First-principles data

Sn₃TaS₄Se₄ (Pm, monoclinic), substitutional arsenic impurity at the selenium site (site 1 of 3), on 1 of 8 sublattice sites; r²SCAN+D3(BJ); D(E) averaged from about 0.4 eV below to about 0.4 eV above E_F 0.152 states/eV per atom
ordered HfS₁.₂₅Se₀.₅Te₀.₂₅ (Cm, monoclinic); OFR2 (remark: doubtful: the average over energy may be far from the value at the Fermi level itself, and can even change the other way); D(E) averaged from about 0.4 eV below to about 0.4 eV above E_F 0.129 states/eV per atom
Zr₅C₃Sn₂ (P1̄, triclinic), neutral zirconium vacancy defect (site 2 of 3), 30-atom simulation cell; DFT-r2SCAN; D(E) averaged from about 0.4 eV below to about 0.4 eV above E_F 0.319 states/eV per atom
Ag8SbAs2 (C2/m); DFT-r2SCAN; D(E) averaged from about 0.4 eV below to about 0.4 eV above E_F 0.223 states/eV per atom
BiCr₂WO₈ (Cmmm, orthorhombic), neutral oxygen vacancy defect (next to 2 Cr), 24-atom simulation cell; DFT-r2SCAN; D(E) averaged from about 0.4 eV below to about 0.4 eV above E_F 0.046 states/eV per atom; spin polarisation near the Fermi level 91.96 %; total magnetization of the cell 12 μB; largest local spin magnetic moment μ_spin 2.813 μB
NbTiO₄ (Cm, monoclinic), substitutional nitrogen impurity at the oxygen site (site 7 of 9), dopant: N, 8.33%; r²SCAN+SOC (remark: doubtful: the result may have an error that comes from the set-up or the analysis); D(E) averaged from about 0.4 eV below to about 0.4 eV above E_F 0.487 states/eV per atom
SrScAs (P4/nmm); r²SCAN+rVV10; D(E) averaged from about 0.4 eV below to about 0.4 eV above E_F 0.787 states/eV per atom
W₄TaGe₂Si₈ (I4/mmm, tetragonal), substitutional aluminum impurity at the silicon site (site 2 of 4), dopant: Al, 6.25%; DFT-r2SCAN; D(E) averaged from about 0.4 eV below to about 0.4 eV above E_F 0.194 states/eV per atom
MoP (P3m1), Pb substituting for Mo, 1 in 18; DFT-r2SCAN; D(E) averaged from about 0.4 eV below to about 0.4 eV above E_F 0.418 states/eV per atom
ordered VMo₀.₅W₀.₅Pd₄ (I4/mmm, tetragonal); OFR2; D(E) averaged from about 0.4 eV below to about 0.4 eV above E_F 0.874 states/eV per atom
Ga₂Pt₉Fe (P4/mmm, tetragonal), substitutional indium impurity at the gallium site, on 1 of 8 sublattice sites; DFT-r2SCAN (remark: not the ground state); D(E) averaged from about 0.4 eV below to about 0.4 eV above E_F 0.599 states/eV per atom; spin polarisation near the Fermi level 5.10 %; total magnetization of the cell 20.68 μB; largest local spin magnetic moment μ_spin 3.656 μB
BiAu₃Sr₄ (I4/mmm, tetragonal), neutral gold vacancy defect (8-fold site), 32-atom simulation cell; r²SCAN+D4; D(E) averaged from about 0.4 eV below to about 0.4 eV above E_F 0.501 states/eV per atom
Ga₆PdBa (P4/mmm, tetragonal), neutral palladium-on-gallium antisite (next to 3 Ga and 2 Pd), 32-atom simulation cell; DFT-r2SCAN; D(E) averaged from about 0.4 eV below to about 0.4 eV above E_F 0.341 states/eV per atom
Hf₃BSe₃ (P2₁/m, monoclinic); DFT (LDA); D(E) averaged from about 0.4 eV below to about 0.4 eV above E_F 0.255 states/eV per atom
ordered WReS₀.₅Se₃.₅ (P1, triclinic); mTASK; D(E) averaged from about 0.4 eV below to about 0.4 eV above E_F 0.360 states/eV per atom
Pt₂TaS₂Se₄ (P3m1, trigonal), neutral sulfur-on-selenium antisite (site 2 of 4), 36-atom simulation cell; vdW-DF-cx; D(E) averaged from about 0.4 eV below to about 0.4 eV above E_F 0.258 states/eV per atom
Ir₆La₂SrSi₆ (Fmmm, orthorhombic); N12; D(E) averaged from about 0.4 eV below to about 0.4 eV above E_F 0.372 states/eV per atom
CaCu8Zn4 (C2/m), Hg substituting for Zn, 1 in 8; r²SCAN+SOC; D(E) averaged from about 0.4 eV below to about 0.4 eV above E_F 0.338 states/eV per atom
rocksalt indium monoselenide (Fm3̄m, cubic), substitutional vanadium impurity at the indium site, dopant: V, 25%; DFT-r2SCAN; D(E) averaged from about 0.4 eV below to about 0.4 eV above E_F 0.453 states/eV per atom; spin polarisation near the Fermi level 23.52 %; total magnetization of the cell 3.027 μB; largest local spin magnetic moment μ_spin 2.839 μB
Rh2PtIn (I4/mmm), Cd substituting for In, 1 in 8; DFT-HSE06; D(E) averaged from about 0.4 eV below to about 0.4 eV above E_F 0.780 states/eV per atom
La₆Mg₄BC (C2/m, monoclinic); DFT-r2SCAN (remark: doubtful: the average over energy may be far from the value at the Fermi level itself, and can even change the other way); D(E) averaged from about 0.4 eV below to about 0.4 eV above E_F 0.939 states/eV per atom
Ti5Co6Cu (C2/m), neutral Co vacancy (14-fold site), 24-atom cell; DFT-PBEsol; D(E) averaged from about 0.4 eV below to about 0.4 eV above E_F 0.854 states/eV per atom
β-MoB2 (R-3m), Pd substituting for Mo, 7.14% Pd; HISS; D(E) averaged from about 0.4 eV below to about 0.4 eV above E_F 0.187 states/eV per atom
Mo₃V₄Ti (P4/mmm, tetragonal), neutral titanium vacancy defect, 32-atom simulation cell; DFT-PBEsol; D(E) averaged from about 0.4 eV below to about 0.4 eV above E_F 1.209 states/eV per atom